DFT results

ScHf8Sn3B12 (space group P-3m1, No. 164) by DFT-r2SCAN -> theoretical density 10.33 g/cm^3, formation energy ΔEcp relative to the most competing phases 42 meV atom⁻¹, E_coh 6.70 eV/atom, density of states at the Fermi energy 0.20 per eV per atom
LuMn26Co27 (space group R3m) by DFT-r2SCAN -> theoretical density 8.32 g/cm^3, formation energy ΔEcp relative to the most competing phases 104 meV atom⁻¹, E_coh 4.09 eV/atom, density of states at the Fermi energy 0.79 per eV per atom
KPt2 (space group Fd-3m, No. 227) by DFT-r2SCAN -> theoretical density 12.26 g/cm^3, E_coh 4.34 eV/atom, density of states at the Fermi energy 0.365 per eV per atom
Pt2BiSb (space group Pmmn) by r2SCAN+rVV10 -> theoretical density 13.80 g/cm^3, formation energy ΔEcp relative to the most competing phases -3 meV atom⁻¹, E_coh 4.75 eV/atom, density of states at the Fermi energy 0.44 per eV per atom
BaSrTa2O4N2 (space group Pmma, No. 51) by r2SCAN+rVV10 -> theoretical density 8.43 g/cm^3, formation energy ΔEcp relative to the most competing phases 5 meV atom⁻¹, E_coh 6.92 eV/atom
Th3Rh3Sb4 (space group I-43d) by DFT-r2SCAN -> theoretical density 10.45 g/cm^3, formation energy ΔEcp relative to the most competing phases 14 meV atom⁻¹, E_coh 5.50 eV/atom, density of states at the Fermi energy 0.98 per eV per atom
CsLaOs4Si4 (space group P4/mmm) by DFT-PBEsol -> theoretical density 9.21 g/cm^3, formation energy ΔEcp relative to the most competing phases 188 meV atom⁻¹, density of states at the Fermi energy 0.66 per eV per atom
RhPt5Si2 (space group P2_1/m, No. 11), non-spin-polarized by DFT-r2SCAN -> theoretical density 16.16 g/cm^3, E_coh 5.93 eV/atom, density of states at the Fermi energy 0.472 per eV per atom
NbSb3O8 (space group P-1, No. 2) by DFT-r2SCAN -> theoretical density 5.99 g/cm^3, E_coh 4.93 eV/atom
HfP2S6 (space group P4_2/m, No. 84) by r2SCAN+rVV10 -> theoretical density 3.41 g/cm^3, formation energy ΔEcp relative to the most competing phases 14 meV atom⁻¹, E_coh 4.35 eV/atom
alpha-NaFeO2 (space group R-3m) by r2SCAN+U+rVV10 -> theoretical density 4.38 g/cm^3, formation energy ΔEcp relative to the most competing phases -72 meV atom⁻¹ [expt.: NaFeO2 (phase not stated): density 4.05 g/cm³]
Zr4As5 (space group P-3m1, No. 164) by DFT-r2SCAN -> theoretical density 6.27 g/cm^3, formation energy ΔEcp relative to the most competing phases 104 meV atom⁻¹, E_coh 5.23 eV/atom, density of states at the Fermi energy 0.34 per eV per atom
TaW2B2 (space group P4/mbm) by DFT-r2SCAN -> theoretical density 16.02 g/cm^3, formation energy ΔEcp relative to the most competing phases 126 meV atom⁻¹, E_coh 7.65 eV/atom, density of states at the Fermi energy 0.45 per eV per atom
Gd3Bi5O12 (space group I-43m, No. 217) by DFT-r2SCAN -> theoretical density 8.35 g/cm^3, formation energy ΔEcp relative to the most competing phases -39 meV atom⁻¹, E_coh 5.12 eV/atom
TaAlGe (space group Cmcm, No. 63) by DFT-PBEsol -> theoretical density 9.68 g/cm^3, formation energy ΔEcp relative to the most competing phases 138 meV atom⁻¹, density of states at the Fermi energy 0.28 per eV per atom
Ta5Te4 (space group I4/m, No. 87) by DFT-PBEsol -> theoretical density 12.42 g/cm^3, formation energy ΔEcp relative to the most competing phases 98 meV atom⁻¹, density of states at the Fermi energy 0.50 per eV per atom
Sr5Bi2Sb2 (space group Cmce, No. 64) by r2SCAN+rVV10 -> theoretical density 5.61 g/cm^3, formation energy ΔEcp relative to the most competing phases 8 meV atom⁻¹, E_coh 3.44 eV/atom
Sr10Mg21Ge15 (space group I4/m, No. 87) by DFT (LDA) -> theoretical density 3.88 g/cm^3, formation energy ΔEcp relative to the most competing phases 29 meV atom⁻¹, density of states at the Fermi energy 0.20 per eV per atom
Mg4Cd10SnTe16 (space group Cm) by r2SCAN+rVV10 -> theoretical density 5.26 g/cm^3, formation energy ΔEcp relative to the most competing phases 33 meV atom⁻¹, E_coh 2.65 eV/atom
Mg4Bi3 (space group P-3m1, No. 164) by r2SCAN+rVV10 -> theoretical density 5.97 g/cm^3, formation energy ΔEcp relative to the most competing phases 89 meV atom⁻¹, E_coh 2.34 eV/atom, density of states at the Fermi energy 0.30 per eV per atom
Zr2Fe3Ni (space group R-3m, No. 166) by DFT-r2SCAN -> theoretical density 7.80 g/cm^3, formation energy ΔEcp relative to the most competing phases 50 meV atom⁻¹, E_coh 5.22 eV/atom, density of states at the Fermi energy 0.65 per eV per atom
NaHf8Cu4Si8As4Te2Se2Cl (space group I4/mmm) by r2SCAN+rVV10 -> theoretical density 8.16 g/cm^3, formation energy ΔEcp relative to the most competing phases 25 meV atom⁻¹, E_coh 5.29 eV/atom, density of states at the Fermi energy 0.17 per eV per atom
Ti3Cr2Si3 (space group P6_3/mcm, No. 193) by DFT-r2SCAN -> theoretical density 5.04 g/cm^3, formation energy ΔEcp relative to the most competing phases -13 meV atom⁻¹, E_coh 5.00 eV/atom, density of states at the Fermi energy 0.58 per eV per atom
Sr5Zr3F22 (space group P2_12_12, No. 18) by DFT-r2SCAN -> theoretical density 4.63 g/cm^3, formation energy ΔEcp relative to the most competing phases -9 meV atom⁻¹, E_coh 5.70 eV/atom